Simulation summary

Task: estimate the SevenNet-l3i5 (machine-learned potential) result for In2SbF (P4/nmm).
Answer: E_form -0.88 eV atom⁻¹

Q: What does PBEsol give for a 2D sheet of Sn2AsPCl2?
A: The E_form is -0.35 eV atom⁻¹.

Q: What does PBEsol give for a sheet of HfSeTe?
A: The E_form is -1.04 eV atom⁻¹.

Task: estimate the PBE+U result for Rb2TlVF6 (P-1).
Answer: E_form -2.96 eV atom⁻¹

Task: estimate the PBE+U result for Na3LiV2O7 (C222_1).
Answer: E_form -2.36 eV atom⁻¹

Task: estimate the PBE result for HfCoSi2 (Pmmm).
Answer: E_form -0.35 eV atom⁻¹

Task: estimate the PBE result for Mg2SSe (Cm).
Answer: E_form -1.33 eV atom⁻¹

Q: What does LDA give for Sb2S3 (Pnma) (remark: doubtful: it includes the strain energy of another functional's geometry)?
A: The E_form is -0.38 eV atom⁻¹.
Experiment gives it a formation enthalpy of -36 kcal/mol, or -0.312 eV/atom (298 K).

Task: estimate the PET-MAD-S 1.6 (machine-learned potential) result for InGaAlN3 (P3m1).
Answer: E_form -0.72 eV atom⁻¹

Task: estimate the PBE result for Ge3Sn3N8 (Pm).
Answer: E_form 0.26 eV atom⁻¹

Q: What does PBE give for PbTi2SnS6 (P4/mmm)?
A: The E_form is -0.71 eV atom⁻¹.

Task: estimate the r²SCAN result for In2Ga2SeTe3 (Fmm2).
Answer: E_form -0.29 eV atom⁻¹

Q: What does MACE-MPA-0 (machine-learned potential) give for KScRu2O6 (Amm2)?
A: The E_form is -1.65 eV atom⁻¹.

Q: What does PET-MAD-S 1.6 (machine-learned potential) give for Ga4AlSb5 (R3m)?
A: The E_form is -0.24 eV atom⁻¹.

Q: What does PBE give for HfTi2N3 (I4/mmm)?
A: The E_form is -1.67 eV atom⁻¹.

Task: estimate the MACE-MPA-0 (machine-learned potential) result for Mg4ZnO5 (R-3m).
Answer: E_form -2.55 eV atom⁻¹

Q: What does MACE-MPA-0 (machine-learned potential) give for AuCuSn2 (P-6m2)?
A: The E_form is -0.11 eV atom⁻¹.

Task: estimate the optB88-vdW result for Pb5C3Ge2 (P3m1) (remark: doubtful: it includes the strain energy of another functional's geometry).
Answer: E_form 1.02 eV atom⁻¹

Q: What does RPBE give for NaLiTa2O6 (R3) (remark: doubtful: it includes the strain energy of another functional's geometry)?
A: The E_form is -2.53 eV atom⁻¹.

Q: What does PBE give for KCa4AsO3 (P-6m2)?
A: The E_form is -1.91 eV atom⁻¹.

Task: estimate the PET-OMat-S (machine-learned potential) result for Y2Sc3InSb6 (Cm).
Answer: E_form -0.78 eV atom⁻¹

Q: What does PBEsol give for Ti2Nb2CN3 (Pmmm)?
A: The E_form is -1.42 eV atom⁻¹.

Q: What does MACE-MPA-0 (machine-learned potential) give for Hf5As5O2 (C2/m)?
A: The E_form is -1.41 eV atom⁻¹.

Q: What does r²SCAN give for MgPb3O4 (I4mm) (remark: doubtful: it includes the strain energy of another functional's geometry)?
A: The E_form is -1.60 eV atom⁻¹.